First-principles data

Task: estimate the r2SCAN result for a vanadium-for-tin substitution in SnCd₂O₄ in Pbam (1 in 4) (remark: doubtful).
Answer: calculated widest gap in the density of states around EF 1.056 eV

Task: estimate the WC result for body-centered cubic V.
Answer: mean density of states in a window of roughly ±0.4 eV centred on EF 1.648 states/eV per atom

Task: estimate the LDA result for the (110) surface of Hf3RuPd2 in P4/mmm (9.0 Å film).
Answer: work function φ 3.9 eV

Task: estimate the PBEsol result for RhIrTi₂ in Cmcm.
Answer: mean density of states in a window of roughly ±0.2 eV centred on EF 0.553 states/eV per atom

Task: estimate the PBEsol result for an iron-for-silicon substitution (FeSi) in HfCo₂Si₂ in I4/mmm (1 in 10).
Answer: mean density of states in a window of roughly ±0.4 eV centred on EF 0.624 states/eV per atom

Task: estimate the PBEsol result for TiPd2Zn in I4/mmm (remark: doubtful: the average over energy may be far from the value at the Fermi level itself, and can even change the other way).
Answer: mean density of states in a window of roughly ±0.4 eV centred on EF 0.715 states/eV per atom

Q: What does PBEsol give for a neutral silicon vacancy defect (VSi) (site 1 of 2) in ScSi₂TaO₈ in I4̄ (48-atom cell)?
A: The calculated occupied-unoccupied gap is 0.377 eV.

Task: estimate the r2SCAN result for a copper-for-silver substitution (CuAg) (site 2 of 3) in Ag₅Pt in P6̄m2 (1 in 20).
Answer: unit cell dimension a 2.836 Å, length of lattice vector c 14.30 Å, average bond length at the dopant site (12 nearest neighbors) 2.842 Å and relative change in volume per atom -1.269 %

Q: What does HSE06 give for a sheet of ScSe2?
A: The conduction band minimum below the vacuum level is 4.1 eV.

Q: What does BEEF-vdW give for the Bi₅InMg₆(010) surface in P1̄ (6.5 Å film) (remark: doubtful: it includes the strain energy of another functional's geometry)?
A: The specific surface energy is 0.5 J/m^2.

Task: estimate the HSE06 result for a copper-for-molybdenum substitution (CuMo) in Al₅Mo in P6₃22 (1 in 8).
Answer: mean density of states in a window of roughly ±0.4 eV centred on EF 0.184 states/eV per atom

Q: What does r2SCAN give for the Ru₃TaSi₂(110) surface in P4/mmm (8.2 Å film)?
A: The mean density of states in a window of roughly ±0.2 eV centred on EF is 0.488 states/eV per atom.

Task: estimate the PBEsol result for Sc5AgSe8 in F-43m.
Answer: mean atomic volume 25 Å³ per atom

Q: What does HSE06 give for the AlB₃P₂As₂(112̄0) surface in P3m1 (8.4 Å film)?
A: The calculated smallest direct gap is 1.305 eV.

Q: What does PBEsol give for a tellurium-for-phosphorus substitution (TeP) in Pt₅TiP in P4/mmm (1 in 4)?
A: The substitution energy is 2.7 eV.

Task: estimate the PBEsol result for a neutral gallium-on-arsenic antisite (GaAs) (site 2 of 3) in AlGa₅As₆ in P31m (36-atom cell, from the pure elements).
Answer: ΔEf 2.1 eV